DFT results

| formula | symmetry | case | theory | remark | calculated E$_{gap}$ [eV] |
|---|---|---|---|---|---|
| orthorhombic ZnAlNO(100) | Pca2$_{1}$, no. 29 | film thickness 11.0 Å | HSEsol | - | 2.97 |
| monoclinic Rh$_{4}$CoNi$_{5}$(100) | C2/m, no. 12 | film thickness 6.4 Å | HSE06 | - | 0.00 |
| 12R-Ba$_{4}$ZrRu$_{3}$O$_{12}$ | - | - | HSE06 | doubtful | 0.96 |
| ScHfSn | P4/nmm | (100) surface, 6.3 Å film | HSE06 | - | 0.00 |
| orthorhombic La$_{2}$Ir$_{2}$Cu | Immm, no. 71 | - | BEEF-vdW | - | 0.00 |
| hexagonal La$_{2}$PdNiSb$_{2}$ | P$\bar{6}$m2, no. 187 | - | vdW-DF2 | - | 0.00 |
| Hf5VRu4 | P4/mmm | - | HSE06 | not the ground state; doubtful | 0.00 |
| orthorhombic MgPd$_{2}$(001) | Pnma, no. 62 | film thickness 16.2 Å | HSE06 | - | 0.00 |
| orthorhombic Sc$_{3}$Cu | Pnma, no. 62 | - | HSE06 | - | 0.00 |
| tetragonal BaTiSn$_{2}$O$_{6}$ | P4mm, no. 99 | - | HSE06 | - | 2.51 |
| rhombohedral Au$_{6}$Si | R$\bar{3}$, no. 148 | - | v2-sregTM | - | 0.00 |
| Ga2SbBi | I-42d | - | r2SCAN | - | 0.00 |